When Al3In4P6Sb [R3m] (at the lattice parameters of In4Ga3P6Sb) is calculated with r2SCAN meta-GGA, the computed smallest direct gap is 0.866 eV.